DFT results

Formula  Symmetry  Functional  Computed energy band gap [eV]  expt.
SnIn2MgO6  Ibca, no. 73  an optimally tuned hybrid with spin-orbit coupling  3.84  -
ReMo3K2O12  Fmmm, no. 69  r2SCAN  0.00  -
ordered Mg0.2Cd0.05Zn0.75Cu  R-3m, no. 166  r2SCAN  0.00  -
SnBaGe  P212121, no. 19  HSE06  0.54  -
Th3PbO8  P4/nbm, no. 125  HSE06  3.64  -
HfIn2ZnN4  Pmn21, no. 31  DD-RSH-CAM with spin-orbit coupling  2.68  -
HgTe9  C2, no. 5  HSE06  1.06  -
In4C6Te5  R3m, no. 160  HSE06  0.09  -
TiTl2O3  Pnma, no. 62  G0W0 with spin-orbit coupling  3.25  -
Ga3ZnCdAs3S2  Cm, no. 8  HSEsol  1.51  -
As2Te2Se  P21/c, no. 14  HSE06  0.94  As2Te2Se (amorphous): optical gap = 1.2 eV (absorption gap extrapolated to 0 K)
MoSi2  P6222, no. 180  DD-r²SCANH with spin-orbit coupling  0.22  -